compound & functional & self-trapping energy [eV] & hopping barrier [eV] & optical depth [eV] & energy left once the hole has gone [eV] \\
\hline
positive charge carrier (hole) in MgO subjected to +1% and +0.5% strains & HSE with exact exchange tuned to Koopmans' condition for each design & 0.373 & 0.103 & 1.78 & 0.000 \\